Calculated properties

gaseous TaCl4(OiPr), name: tetrachloro(isopropoxo)tantalum | ωB97M-V without VV10//ωB97X-D3(BJ) (remark: not checked against measurements) | isotropic static electronic polarizability: 21.4 Å³
gas-phase ion-pair formation e⁻ + In(allyl)Me → InMe⁺ + allyl⁻ + e⁻ | B2GP-PLYP-D3(BJ)//ωB97X-D3(BJ) (remark: not checked against measurements) | thermodynamic energy threshold E_thr at 0 K: 7.37 eV
the Σ7 (312) twin boundary in B20 CoSi | r²SCAN (remark: not checked against measurements) | work of separation of the perfect crystal along the grain boundary planes: 4.72 J m⁻²
amorphous Si3N4, surface groups: 4.3 NH2/nm² + 4.3 NH/nm², MoOF4 adsorbed on a full inhibitor layer of acetylacetone (enol) (bound by Hacac + NH2* → C5H7O2* + NH3; 3.4 per nm²), less one molecule per cell,, 1.16 nm² cell | transition-state theory on optB88-vdW//r²SCAN+rVV10 (remark: not checked against measurements; one patch of a glass that a learned potential made; the slab has a lower form; with estimated vibrations) | Arrhenius E_des for intact molecular desorption at 400 °C: 1.24 eV | log10 of the rate constant for non-dissociative desorption in s⁻¹ at 250 °C: 5.5 | log10 of the rate constant for non-dissociative desorption in s⁻¹ at 400 °C: 8.2 | log10 of the rate constant for non-dissociative desorption in s⁻¹ at 550 °C: 9.9
isolated neutral Tc–Sn atom pair, lowest electronic state found, relative to the separate atoms | scalar-relativistic Hartree-Fock (remark: not checked against measurements) | E_int at R = 0.8 Å: 606.7 eV | E_int at R = 0.9 Å: 376.8 eV | E_int at R = 1 Å: 245.0 eV | E_int at R = 1.1 Å: 163.7 eV | E_int at R = 1.2 Å: 110.6 eV | E_int at R = 1.3 Å: 75.38 eV
OH-terminated a-MoO3 (4.1 OH/nm²) as a model for molybdenum native oxide, reaction O-H* + Hf(NO3)4 → O-Hf(NO3)3* + HNO3, 1.46 nm² cell | rev-vdW-DF2//r²SCAN+rVV10 (remark: r2SCAN+rVV10 missed its lab check on barriers; one patch of a glass that a learned potential made) | E_a from the adsorbed state: 0.44 eV | E_TS − E(separated reactants): -0.53 eV
4H-silicon carbide, F_C center, 4H polytype, charge 0, spin 1/2, on the quasi-cubic site of C, about Cs symmetry, nucleus: F with 1 Si at 1.65 Å, part of the defect, 2.27 Å from the atom with the most spin | PBEsol on HSE06 geometries | spin-up minus spin-down electron count in the atom's Voronoi cell: 0.018 electrons
substitutional N at the O site in a-InGaZnO with In:Ga:Zn = 2:1:1, at an O site originally bonded to Ga at 1.84 Å, Zn at 1.86 Å, In at 2.14 Å, Fermi level at the conduction band minimum, against ½N2 and ½O2 | HSE06 (relaxed in HSE06) (remark: a learned potential made the glass; not checked against measurements, and a related check on crystals missed; one site in one model) | formation energy at charge 0: 4.60 eV | formation energy at charge -1: 3.66 eV
orthorhombic antipolar ZrO2 (space group No. 61, Pbca) containing gadolinium on 6.25% and tantalum on 6.25% of its cation sites, stress-free, one quasi-random Zr28Gd2Ta2O64 cell | r²SCAN+rVV10 | volume per cation site: 33.86 Å³
zinc blende Al0.75Sc0.25N with Gd on 2.08% of the cation sites, stress-free, one quasi-random Al35Sc12GdN48 cell | PBEsol (remark: not checked against measurements) | a-axis lattice parameter: 4.513 Å
CH3N(CH3)CHC(CH3)(O)O* → CH3N(CH)CH3* + CH3C(O)O* on Cu(111) | harmonic transition-state theory on r²SCAN+rVV10//rev-vdW-DF2 (remark: the same calculation in rev-vdW-DF2 missed its lab check on barriers) | decadic logarithm of the forward rate coefficient in s⁻¹ at 200 °C: 7.0 | decadic logarithm of the forward rate coefficient in s⁻¹ at 300 °C: 8.1 | decadic logarithm of the forward rate coefficient in s⁻¹ at 400 °C: 8.9 | 300 °C reverse rate constant per site at unit coverages, log10(k/s⁻¹): 0.5
monoclinic hafnium oxide, Cu_i center, net spin 1 μB at charge +2 and 0 μB at charge +1 | DD-r²SCAN (remark: one vibration describes it poorly; such values missed their lab check) | mean number of phonons emitted (Huang–Rhys factor) on relaxing in charge state +2 from the charge +1 geometry: 81 | ħω_eff, charge state q = +2, along the +2/+1 configuration coordinate: 22 meV | mean number of phonons emitted (Huang–Rhys factor) on relaxing in charge state +1 from the charge +2 geometry: 77 | ħω_eff, charge state q = +1, along the +2/+1 configuration coordinate: 16 meV | PL band width W(0 K) for electron capture by the +2 state: 0.41 eV